According to HSE06, ScCuEuTe3 in Cmcm has a magnetic moment per atom of 1.17 μ_B/atom.
According to r²SCAN+D4, Mo3Zn2O8 in R3m has a formation energy per atom of -1.99 eV atom⁻¹.
According to an optimally tuned hybrid (PBE-based, with a spin-orbit correction), Cu3PSeS3 in Pmn21 has a calculated direct–fundamental bandgap difference (optimally tuned hybrid functional) of 0.09 eV.
According to r2SCAN, UOF in P4/nmm has an atomic volume of 15.6 Å3/atom.
According to r²SCAN+U, CrCd2O4 in Fd-3m has a calculated density of 6.41 g cm⁻³ and an energy above the convex hull of competing phases of 131 meV/atom.
According to HSE06, RuTeSe in P213 has a calculated E_g^dir of 1.37 eV.
According to r2SCAN, Co2Sr7O10 in Imm2 (remark: the magnetic order is undecided) has a largest atom-resolved magnetic moment of 1.52 Bohr magnetons, a μ_0M_s of 0.13 T, a magnitude of the spin polarization at the Fermi level of 53 % and a FM stabilisation energy against the most favourable competing order of 0.0 meV per magnetic atom.
At the r²SCANh level, Sr4BaS5 in Immm shows a calculated electronic band gap of 3.39 eV.